Simulation summary

| Crystal | Theory | Remark | Result |
|---|---|---|---|
| single Ru adatom at a type-A step edge (square microfacet) of Ru(0001) with every third edge atom replaced by Co | transition-state theory on r2SCAN+rVV10 with PBEsol's prefactor | this method missed its lab check on barriers; functionals disagree on its spin; the added element's arrangement is assumed | rate constant k(25 °C) per path for terrace hops 190 s⁻¹; rate constant k(100 °C) per path for terrace hops 22000 s⁻¹; rate constant k(250 °C) per path for terrace hops 5.1e+06 s⁻¹; rate constant k(400 °C) per path for terrace hops 1e+08 s⁻¹ |
| Mg adatom at a close-packed Nb(110) step | transition-state theory on r2SCAN+rVV10 with PBEsol's prefactor | this method missed its lab check on barriers; the program warned about an electronic state; the slab's magnetism may be an artefact | rate constant k(25 °C) per path for terrace hops 6.4e+10 s⁻¹ |